DFT results

Compound	System	Functional	Remark	0 K thermochemical threshold energy [eV]
electron-induced dipolar dissociation of gaseous PFBr2 into Br⁻ and PFBr⁺	-	ωB97M-V//ωB97X-D3(BJ)	not checked against measurements	8.01
gas-phase dissociative electron attachment e⁻ + RuMe3 → RuMe2⁻ + CH3	-	CCSD(T)//ωB97X-D3(BJ)	not checked against measurements; a ground state's spin is unsure	1.36
Cl⁻ production by DEA to gas-phase IrO2Cl with IrO2 as the neutral fragment	-	PBE0-D3(BJ)//ωB97X-D3(BJ)	not checked against measurements	-0.03
the gas-phase ion-pair formation e⁻ + Mo(CO)(PH3) → Mo(CO)⁻ + PH3⁺ + e⁻	-	CCSD(T)//ωB97X-D3(BJ)	not checked against measurements; some of this molecule's thresholds have a large triples correction; a ground state's spin is unsure; the neutral has a lower form	9.95
gas-phase dissociative electron attachment e⁻ + Mg(NEtMe)(OH) → Mg(NEtMe) + OH⁻	-	B2GP-PLYP-D3(BJ)//ωB97X-D3(BJ)	not checked against measurements	2.93
the gas-phase ion-pair formation e⁻ + Ir(Me-amd)(cod) → Ir(cod)⁺ + Me-amd⁻ + e⁻	Me-amd: N,N'-dimethylacetamidinato, cod: 1,5-cyclooctadiene	B2GP-PLYP-D3(BJ)//ωB97X-D3(BJ)	not checked against measurements	9.09
the gas-phase dissociative ionization e⁻ + α-terpinene → C10H15⁺ (SMILES C[C](C)C1=CC=C(C)CC1) + H + 2 e⁻	parent molecule: 1-isopropyl-4-methyl-1,3-cyclohexadiene	PBE0-D3(BJ)//ωB97X-D3(BJ)	-	9.13
gas-phase dissociative ionization e⁻ + RhCp(PMe3) → Rh(PMe3) + Cp⁺ + 2 e⁻	-	PBE0-D3(BJ)//ωB97X-D3(BJ)	not checked against measurements; a ground state's spin is unsure	11.19